Crystal  Case  Functional  Remark  Segregation energy from a substitutional site in bulk Ir (negative if bound) [eV]
Cl at the Σ5 (210)[001] symmetric tilt grain boundary in fcc Ir  substituting for Ir 1.1 Å from the boundary plane, one solute atom per 0.83 nm²  DFT (r2SCAN)  this method missed its lab check  -1.90